DFT results

At the r2SCAN level, Sc8PdZn2 (space group C2/m) shows a nearest neighbours (Sc–Zn) of 2.67 Å and a nearest neighbours (Sc–Pd) of 2.74 Å.

According to r2SCAN, ScTi4Co5 (space group P4/mmm) has a nearest neighbours (Ti–Co) of 2.53 Å and a nearest neighbours (Sc–Co) of 2.75 Å.